{"formula": "Pb6S2TeSe3", "sg": "Amm2, No. 38", "xc": "TPSS", "remark": "doubtful: it includes the strain energy of another functional's geometry", "Pb3SSe2–Pb3STe2 mixing energy (I4/mmm endmembers as reference) [meV per atom]": 14.97}